Mn2SnTe4 [Pnma]
functional: r2SCAN+rVV10
atomic volume: 30.3 Å³/atom

Pu2Rb2S6Ti [C2/m]
functional: r2SCAN+rVV10
hull distance: 59 meV/atom
cohesive energy E_c: 4.75 eV/atom
calculated density: 4.87 g/cm³
ΔH_f (incl. SOC): -1.794 eV/atom